First-principles data

DFT (LDA) gives a neutral Sn vacancy (site 1 of 2) in Sn3GeO8 (space group C222) (36-atom cell, from the pure elements) (remark: doubtful: it includes the strain energy of another functional's geometry) a formation energy of 12.66 eV.

optB88-vdW predicts that neutral B in an interstitial position in hexagonal Y₂NiSi₃ (space group P6/mmm) (24-atom supercell, referenced to the pure elements) (remark: doubtful: it includes the strain energy of another functional's geometry) has a formation energy of 1.33 eV.

MACE-MPA-0 (machine-learned potential) predicts that a neutral Zr-on-Hf antisite (site 1 of 6) in Hf6Zr2C3N5 (space group Cm) (48-atom cell, from the pure elements) has a formation energy of 0.12 eV.

DFT (LDA) predicts that a neutral Ni vacancy defect (site 3 of 4) in monoclinic LaY₃Ni₈ (space group Cm) (36-atom supercell, referenced to the pure elements) (remark: doubtful: it includes the strain energy of another functional's geometry) has a formation energy of 2.02 eV.